DFT results

| Compound | Case | Theory | Remark | Result |
|---|---|---|---|---|
| H at the Σ11 (113)[1-10] symmetric tilt grain boundary in bcc Mo | solute concentration at the boundary of 1 atom/0.99 nm² | DFT-PBEsol | the same calculation in r2SCAN missed its lab check | segregation energy from an interstitial site in bulk Mo (negative if bound) (most stable site) -1.00 eV |
| reaction Al(CH3CH(CH2)CH3)3* + Ti(N(CH3)2)2Cl2* → Al(CH3CH(CH2)CH3)3Cl* + Ti(N(CH3)2)2Cl* on Al-terminated Al3Ti(110) | - | rev-vdW-DF2 | this method puts whole depositions too far uphill | reaction energy (each species adsorbed separately) 0.07 eV |
| gas-phase dissociative electron attachment e⁻ + HfCl2(OEt) → HfCl2 + OEt⁻ | - | ωB97M-V//ωB97X-D3(BJ) | not checked against measurements | thermochemical threshold energy at 0 K 3.53 eV |
| amorphous SiO2 with 4.1 OH per nm² | reaction [CH3O3S]* + MoCl5 → Cl* + [CH3O3S]MoCl4 at a full inhibitor layer of methanesulfonic acid (bound by MeSO3H + OH* → CH3SO3* + H2O; 3.4 per nm²), less one molecule per cell,, 1.45 nm² cell, gas at 10 Pa | transition-state theory on HSE06-D3(BJ)//r2SCAN+rVV10 | not checked against measurements; a higher saddle may lie on the way; from a constrained structure, not a true saddle; one patch of a glass that a learned potential made; the slab has a lower form; with estimated vibrations | Arrhenius activation energy of the reaction from the adsorbed state (400 °C) 1.52 eV; log10 of the rate constant of the reaction from the adsorbed state in s⁻¹ (400 °C) 1.8; log10 of the reverse rate constant in s⁻¹ (400 °C) 7.1; log10 of the reaction probability per collision (400 °C) -9.0 |